DFT results

We ran r2SCAN+rVV10 on a surface Ga atom (bonded to 3 O, and to C of the adsorbate; 2.4 Å below the adsorbate-free surface's top heavy atom) beside reacted GaEt3 (split into C4H10Ga (on O) and C2H5 (on Ga)) on clean amorphous InGaZnO4 (areal coverage of 0.86 per square nanometer) (remark: one small patch, and a learned potential made the glass; other products may be lower) and found that its min. Ga-O bond distance is 1.86 angstrom, its maximum Ga–O bond length is 1.99 angstrom and its substrate–adsorbate bond distance d(Ga–C) is 1.95 angstrom.